bare Cu(111) versus amorphous HfO2 with 6.7 OH per nm², initial uptake of MoO2Cl2 after the inhibitor pyridine (100 Pa; a layer with a one-molecule gap in each cell wherever it stays), precursor at 10 Pa by transition-state theory on rev-vdW-DF2//r²SCAN+rVV10 (no better than guessing on published processes) (remark: this method missed its lab check on sticking probabilities; first steps on ideal surfaces, not a film's selectivity; one patch of a glass that a learned potential made; the limits are for a further step that takes 1 s or no time; this approach missed its lab check on selectivity) => lower limit of log10 of the uptake-rate ratio Cu(111)/HfO2 at 250 °C -6.0, lower limit of log10 of the uptake-rate ratio Cu(111)/HfO2 at 400 °C -8.4, lower limit of log10 of the uptake-rate ratio Cu(111)/HfO2 at 550 °C -9.5, upper bound on log10 of the uptake-rate ratio, Cu(111) to HfO2, at 250 °C 0.0, upper bound on log10 of the uptake-rate ratio, Cu(111) to HfO2, at 400 °C -0.1, upper bound on log10 of the uptake-rate ratio, Cu(111) to HfO2, at 550 °C -0.1